First-principles data

1. ZnTe(110) contacted by LaIr5: r2SCAN interfacial energy σ -0.34 J m⁻²
2. InGaP2(001) contacted by Zr3In: r2SCAN interfacial energy σ -0.81 J m⁻²
3. diamond(001) contacted by VGe2: r2SCAN interfacial energy σ 4.23 J m⁻²
4. Si(111) contacted by Hf2Si, with Cl segregated at the interface: r2SCAN interfacial energy σ 0.77 J m⁻²
5. GaN(0001) contacted by Ir: r2SCAN interfacial energy σ 1.32 J m⁻²
6. AlGaN2(000-1) contacted by YB12: r2SCAN interfacial energy σ 0.81 J m⁻²
7. 3C-SiC(001) contacted by PdH: r2SCAN interfacial energy σ 0.38 J m⁻²
8. Mo3S4 on AlN(0001): r2SCAN interfacial energy σ 2.11 J m⁻²
9. PdCu on β-Ga2O3(010): r2SCAN interfacial energy σ 2.11 J m⁻²
10. Si(001) contacted by MoSi2, with N segregated at the interface: r2SCAN interfacial energy σ 1.50 J m⁻²
11. AlSb(001) contacted by Nb3Ge: r2SCAN interfacial energy σ 0.69 J m⁻²
12. InAlP2(001) contacted by TiAl: r2SCAN interfacial energy σ -0.13 J m⁻²
13. Ge(111) contacted by ScGe: r2SCAN interfacial energy σ 0.89 J m⁻²
14. AlGaAs2(001) contacted by PdGa5: r2SCAN interfacial energy σ 0.72 J m⁻²
15. Si(110) contacted by HfW2: r2SCAN interfacial energy σ 0.20 J m⁻²
16. β-Ga2O3(010) contacted by Zr: r2SCAN interfacial energy σ -3.40 J m⁻²
17. Y2C on ZnO(0001): r2SCAN interfacial energy σ -7.80 J m⁻²
18. CoSn2 on GaN(000-1): r2SCAN interfacial energy σ 1.30 J m⁻²
19. AlGaAs2(001) contacted by Al: r2SCAN interfacial energy σ 0.79 J m⁻²
20. Si(111) contacted by IrSi, with Sn segregated at the interface: r2SCAN interfacial energy σ 0.93 J m⁻²
21. BAs(001) contacted by Rh2Si: r2SCAN interfacial energy σ 0.98 J m⁻²
22. Si(001) contacted by ZrSi2, with Sc segregated at the interface: r2SCAN interfacial energy σ 0.48 J m⁻²
23. GaP(001) contacted by Rh: r2SCAN interfacial energy σ -1.00 J m⁻²
24. PtBi on SiGe(110): r2SCAN interfacial energy σ 0.24 J m⁻²